Calculations on a pair of neutral C and In atoms in vacuum (lowest electronic state found, relative to the separate atoms) with scalar-relativistic CCSD(T) (remark: not checked against measurements) yield an interaction energy (0.45 Å apart) of 844.8 eV, an interaction energy (0.5 Å apart) of 631.8 eV, an interaction energy (0.6 Å apart) of 355.2 eV, an interaction energy (0.7 Å apart) of 204.5 eV, an interaction energy (0.8 Å apart) of 122.6 eV and an interaction energy (0.9 Å apart) of 76.15 eV.
With scalar-relativistic MP2, we obtain for a pair of neutral N and Cs atoms in vacuum (lowest electronic state found, relative to the separate atoms) (remark: not checked against measurements) an interaction energy (1.8 Å apart) of 0.896 eV, an interaction energy (2 Å apart) of 0.274 eV and an interaction energy (2.2 Å apart) of -0.557 eV.
With scalar-relativistic CCSD(T), we obtain for a pair of neutral Zr and Pd atoms in vacuum (lowest electronic state found, relative to the separate atoms) (remark: not checked against measurements; less sure, as one determinant describes the pair poorly) an interaction energy (2.2 Å apart) of -2.875 eV.
Calculations on an isolated pair of neutral Se and Rh atoms (lowest electronic state found, relative to the separate atoms) with scalar-relativistic Hartree-Fock (remark: not checked against measurements) yield an interaction energy (0.7 Å apart) of 720.3 eV, an interaction energy (0.8 Å apart) of 446.1 eV, an interaction energy (0.9 Å apart) of 281.5 eV, an interaction energy (1 Å apart) of 177.2 eV, an interaction energy (1.1 Å apart) of 109.6 eV and an interaction energy (1.2 Å apart) of 68.09 eV.